DFT results

We ran r2SCAN on the BaAgGa6(102) surface (space group No. 123) and found that its electron work function is 3.97 eV.